DFT results

- TiVGe in P4/nmm, (101) surface, 9.5 Å film: r2SCAN+rVV10 density of states within about 0.2 eV of the Fermi level 0.877 states/eV per atom
- Ni4Zn in I4/m, #87: optPBE-vdW density of states within about 0.2 eV of the Fermi level 1.274 states/eV per atom, spin polarisation near the Fermi level -53.88 %, largest spin moment on one atom 0.303 μB
- CaIn3Bi2(1 0 0) surface in C2/c, #15, 10.6 Å thick layer: HSE06 hybrid DFT (remark: doubtful) density of states within about 0.2 eV of the Fermi level 0.365 states/eV per atom
- W2IrRh(1 0 0) surface in I4/mmm, #139, 5.8 Å thick layer: rMS-RPBEl density of states within about 0.2 eV of the Fermi level 0.942 states/eV per atom
- ScGe in Pnma: r2SCAN+SOC density of states within about 0.2 eV of the Fermi level 0.423 states/eV per atom
- SrIrBN in P4/nmm: DFT (PBEsol) density of states within about 0.2 eV of the Fermi level 0.426 states/eV per atom, shear modulus (Hill average) 67.18 GPa, Young's modulus (Hill average) 175.2 GPa, elastic constant C11 238.9 GPa, elastic constant C12 156.7 GPa, elastic constant C13 76.65 GPa
- La2SbSe(11-20) surface in R-3m, #166, 8.9 Å thick layer: HSEsol density of states within about 0.2 eV of the Fermi level 0.417 states/eV per atom
- MnNi5, slab cut parallel to the (10-10) plane, film thickness ca. 7 Å, Miller–Bravais indices {11-20} in the hexagonal parent, Pd substitution at the outermost Ni positions: HSE06 hybrid DFT density of states within about 0.2 eV of the Fermi level 0.239 states/eV per atom, spin polarisation near the Fermi level -17.30 %, largest spin moment on one atom 4.092 μB
- Hf2Co2Au(1 0 0) surface in P4/mbm, #127, 3.5 Å thick layer: HSE06 hybrid DFT density of states within about 0.2 eV of the Fermi level 0.296 states/eV per atom, largest spin moment on one atom 1.624 μB
- NbMo2(0 0 1) surface in I4/mmm, #139, 14.3 Å thick layer: DFT-LDA density of states within about 0.2 eV of the Fermi level 1.167 states/eV per atom
- La3Al4Ge2 in C2/m, (010) surface, 6.5 Å film: v2-sregTM density of states within about 0.2 eV of the Fermi level 0.692 states/eV per atom
- BaMn2Ge2(1 0 0) surface in I4/mmm, #139, 4.0 Å thick layer: HSE06 hybrid DFT density of states within about 0.2 eV of the Fermi level 0.295 states/eV per atom, spin polarisation near the Fermi level 85.05 %, largest spin moment on one atom 4.058 μB
- PtAu3(1 1 0) surface in P4/mmm, #123, 8.1 Å thick layer: r2SCAN meta-GGA density of states within about 0.2 eV of the Fermi level 0.390 states/eV per atom
- Ta2NbRu in Fm-3m: r2SCAN+SOC density of states within about 0.2 eV of the Fermi level 0.606 states/eV per atom, mean Fermi velocity 4.928 10⁵ m/s
- ZnInF6(11-20) surface in R-3, #148, 7.9 Å thick layer: mTASK density of states within about 0.2 eV of the Fermi level 0.651 states/eV per atom
- ZrTiNbN3(0 1 0) surface in C2/c, #15, 9.3 Å thick layer: HSE12s density of states within about 0.2 eV of the Fermi level 0.350 states/eV per atom
- Sc4IrCu2Al in R-3m, #166: DFT-LDA density of states within about 0.2 eV of the Fermi level 0.614 states/eV per atom
- Ni2Sn(11-20) surface in P6_3/mmc, #194, 8.5 Å thick layer: DFT-LDA density of states within about 0.2 eV of the Fermi level 0.770 states/eV per atom
- Cr3N2, slab cut parallel to the (0001) plane, thickness ≈ 7 Å, P substituted for the outermost N: DFT (PBEsol) density of states within about 0.2 eV of the Fermi level 1.065 states/eV per atom
- TiAu, slab cut parallel to the (100) plane, thickness ≈ 14 Å, Ag substituted for the outermost Au: HSE12s density of states within about 0.2 eV of the Fermi level 0.563 states/eV per atom, spin polarisation near the Fermi level 18.42 %, largest spin moment on one atom 1.653 μB
- TiIrGe(0 0 1) surface in Pnma, #62, 11.0 Å thick layer: r2SCAN meta-GGA density of states within about 0.2 eV of the Fermi level 0.610 states/eV per atom
- Hf3S2SeTe3 in R3, #146: rev-vdW-DF2 density of states within about 0.2 eV of the Fermi level 0.169 states/eV per atom
- Y3CoTe(0 1 0) surface in P2_1/m, #11, 7.8 Å thick layer: r2SCAN meta-GGA density of states within about 0.2 eV of the Fermi level 0.743 states/eV per atom
- Pt2Al in Pnma, (100) surface, 8.1 Å film: DFT (PBEsol) density of states within about 0.2 eV of the Fermi level 0.460 states/eV per atom
- YIr4Ga6, slab cut parallel to the (001) plane, slab thickness of about 9 Å, surface indexed in the ordered cell: DFT (PBEsol) density of states within about 0.2 eV of the Fermi level 0.524 states/eV per atom
- Li2CaAg2As2(10-11) surface in R-3m, #166, 3.7 Å thick layer: r2SCAN meta-GGA density of states within about 0.2 eV of the Fermi level 0.168 states/eV per atom
- AgInBi in Immm, #71: r2SCAN+SOC density of states within about 0.2 eV of the Fermi level 0.404 states/eV per atom
- ordered W0.5Mo0.5Pt2(1 1 0) surface in P4/mmm, #123, 3.9 Å thick layer: HSE06 hybrid DFT density of states within about 0.2 eV of the Fermi level 0.702 states/eV per atom
- Ti3Sn in I4/mmm, #139: DFT-LDA density of states within about 0.2 eV of the Fermi level 1.158 states/eV per atom, mean Fermi velocity 2.203 10⁵ m/s
- AgSn5 in Cmmm, #65: DFT-LDA density of states within about 0.2 eV of the Fermi level 0.484 states/eV per atom
- Pt5Au(1 1 0) surface in P4/mmm, #123, 3.9 Å thick layer: HISS (remark: doubtful) density of states within about 0.2 eV of the Fermi level 0.696 states/eV per atom
- TiAgAl2(1 0 0) surface in I-4m2, #119, 9.7 Å thick layer: WC density of states within about 0.2 eV of the Fermi level 0.980 states/eV per atom